formula	case	theory	remark	thermochemical onset at 0 K [eV]
the gas-phase dissociative ionization e⁻ + NiCp2 → NiCp⁺ + Cp + 2 e⁻	-	ωB97M-V//ωB97X-D3(BJ)	not checked against measurements	10.31
gas-phase ion-pair formation e⁻ + PH2Me → PHMe⁺ + H⁻ + e⁻	-	CCSD(T)//ωB97X-D3(BJ)	not checked against measurements	11.40
gas-phase dissociative ionization e⁻ + FeCpEt(CO) → FeCpEt + CO⁺ + 2 e⁻	-	PBE0-D3(BJ)//ωB97X-D3(BJ)	not checked against measurements; a ground state's spin is unsure	14.70
the gas-phase dissociative ionization e⁻ + MoF3Cl3 → MoF2Cl3⁺ + F + 2 e⁻	-	PBE0-D3(BJ)//ωB97X-D3(BJ)	not checked against measurements	12.27
the gas-phase ion-pair formation e⁻ + ZnCl(hfac) → Zn(hfac)⁺ + Cl⁻ + e⁻	hfac: hexafluoroacetylacetonato	r2SCAN-D4//ωB97X-D3(BJ)	not checked against measurements	8.82
gas-phase dipolar dissociation e⁻ + ZrCl → Zr⁺ + Cl⁻ + e⁻	-	B2GP-PLYP-D3(BJ)//ωB97X-D3(BJ)	not checked against measurements; a ground state's spin is unsure; an atom's spin-orbit lowering may be too small	7.63
gas-phase ion-pair formation e⁻ + Mo(NMe2)4 → Mo(NMe2)3⁺ + NMe2⁻ + e⁻	-	B2GP-PLYP-D3(BJ)//ωB97X-D3(BJ)	not checked against measurements; a ground state's spin is unsure	8.18
gas-phase DI channel e⁻ + HfCl₂ → 2e⁻ + HfCl⁺ + Cl	-	CCSD(T)//ωB97X-D3(BJ)	not checked against measurements; spin-contaminated	12.23
dissociative electron attachment to gas-phase Ga(OAc)₂ forming OAc⁻ and Ga(OAc)	-	PBE0-D3(BJ)//ωB97X-D3(BJ)	not checked against measurements	-0.81
gas-phase DEA channel TiF₄(NH₃) + e⁻ → TiF₃(NH₃)⁻ (as loosely bound fragments) + F	-	ωB97M-V//ωB97X-D3(BJ)	not checked against measurements; a ground state's spin is unsure; spin-contaminated	5.03
the gas-phase ion-pair formation e⁻ + MoCpCl → MoCp⁺ + Cl⁻ + e⁻	-	ωB97M-V//ωB97X-D3(BJ)	not checked against measurements	7.47
electron-induced dipolar dissociation of gaseous RhF(OH) into RhF⁺ and OH⁻	-	PBE0-D3(BJ)//ωB97X-D3(BJ)	not checked against measurements	10.91